First-principles data

tetragonal silicon(IV) selenide in I-42d, #122, As_Se; r2SCAN+rVV10, against HSE06's band edges; donor transition level below the conduction band minimum 3.01 eV; dopant acceptor level above the VBM 1.56 eV; ionization energy of the deepest defect level, measured from the nearer band edge 1.56 eV
monoclinic HfMo7 intermetallic in C2/m, #12, (010)-oriented surface; r2SCAN; surface energy γ 2.9 J m-2